First-principles data

* hexagonal ErInO3: DFT-r2SCAN (remark: 4f moments left out) magnetic moment per atom 0.00 Bohr magnetons per atom
* InTeI [P3m1]: r²SCAN+rVV10 magnetic moment per atom 0.00 Bohr magnetons per atom
* LiBaPbSn [Cmcm]: DFT-r2SCAN magnetic moment per atom 0.00 Bohr magnetons per atom
* MgSc2O4 [Fd-3m, #227]: DFT-r2SCAN magnetic moment per atom 0.00 Bohr magnetons per atom
* LiCeGe [P-62m, #189]: DFT-r2SCAN (remark: the magnetic order is undecided) magnetic moment per atom 0.00 Bohr magnetons per atom
* BaLaCuS3 [P21/m, #11]: DFT-r2SCAN magnetic moment per atom 0.00 Bohr magnetons per atom
* Cd2SeCl2 [I-4m2, #119]: r²SCAN+rVV10 magnetic moment per atom 0.00 Bohr magnetons per atom
* TcRh5 [P-6m2, #187]: DFT-r2SCAN magnetic moment per atom 0.00 Bohr magnetons per atom
* strontium pyroniobate (Sr2Nb2O7) [P21, #4]: DFT-r2SCAN magnetic moment per atom 0.00 Bohr magnetons per atom
* Cs2CdO2 [Ibam, #72]: DFT-HSE06 magnetic moment per atom 0.00 Bohr magnetons per atom
* ScSCl [Pmmn]: r²SCAN+D4 magnetic moment per atom 0.00 Bohr magnetons per atom
* Ba(OCN)I [Pnma, #62]: r²SCAN+rVV10 magnetic moment per atom 0.00 Bohr magnetons per atom
* Sc2HfN [P63/mmc, #194]: DFT-r2SCAN magnetic moment per atom 0.00 Bohr magnetons per atom
* LiRh2B2 [I41/amd, #141]: DFT-r2SCAN magnetic moment per atom 0.00 Bohr magnetons per atom
* LiSrSb [P63/mmc, #194]: r²SCAN+rVV10 magnetic moment per atom 0.00 Bohr magnetons per atom
* Tl2ThCl6 [R-3]: r²SCAN+rVV10 magnetic moment per atom 0.00 Bohr magnetons per atom
* Li2CaHfS4 [C2, #5]: r²SCANh magnetic moment per atom 0.00 Bohr magnetons per atom
* AuSiAs [Cc]: optB86b-vdW magnetic moment per atom 0.00 Bohr magnetons per atom
* α-lithium azide: DFT-r2SCAN magnetic moment per atom 0.00 Bohr magnetons per atom
* beta-lithium metatitanate [C2/c, #15]: DFT-HSE06 magnetic moment per atom 0.00 Bohr magnetons per atom
* calcium carbonate (CaCO3) [P21/m, #11]: DFT-r2SCAN magnetic moment per atom 0.00 Bohr magnetons per atom
* AcAgO2 [R-3m, #166]: r²SCAN+rVV10 magnetic moment per atom 0.00 Bohr magnetons per atom
* Rb7Ag3W2O8 [Cm, #8]: r²SCAN+rVV10 magnetic moment per atom 0.00 Bohr magnetons per atom
* L-antimony(III) oxide fluoride: r²SCAN+D4 magnetic moment per atom 0.00 Bohr magnetons per atom